{"compound": "BeGa₂₃Nb₅O₄₈P", "space_group": "Cm", "method": "r2SCAN", "energy separation between the highest and second-highest valence bands at the VBM k-point [eV]": 0.67, "minimum splitting between the top two valence bands near the VBM [eV]": 0.63, "depth of the highest opposite-spin valence state below the valence band maximum [eV]": 0.46}
{"compound": "BeSiN2", "space_group": "Pmc21", "method": "a calculation of effective masses (r2SCAN on HSE06's structure, without spin-orbit coupling)", "energy separation between the highest and second-highest valence bands at the VBM k-point [eV]": 0.08}
{"compound": "C₂Si", "space_group": "P4₁2₁2", "method": "a calculation of effective masses (r2SCAN on HSE06's structure, without spin-orbit coupling)", "energy separation between the highest and second-highest valence bands at the VBM k-point [eV]": 1.27}
{"compound": "LiN₃Si₂", "space_group": "Cmc2₁", "method": "a calculation of effective masses (r2SCAN on HSE06's structure, without spin-orbit coupling)", "energy separation between the highest and second-highest valence bands at the VBM k-point [eV]": 0.11}
{"compound": "Ge₃Nd₂O₉", "space_group": "P1̄", "method": "r2SCAN", "energy separation between the highest and second-highest valence bands at the VBM k-point [eV]": 0.36, "minimum splitting between the top two valence bands near the VBM [eV]": 0.19, "depth of the highest opposite-spin valence state below the valence band maximum [eV]": 0.00}
{"compound": "C₁₅NSi₁₆", "space_group": "Pm", "method": "r2SCAN", "energy separation between the highest and second-highest valence bands at the VBM k-point [eV]": 2.79, "minimum splitting between the top two valence bands near the VBM [eV]": 2.45, "depth of the highest opposite-spin valence state below the valence band maximum [eV]": 0.00}